Calculated properties

Compound	Space group	System	Theory	Magnetization M [μB per atom]
Ti-Pd-Pt-In compound Ti3Pd2PtIn3	P-62m	uniaxial [0001] strain of +2.4%	r2SCAN	0.2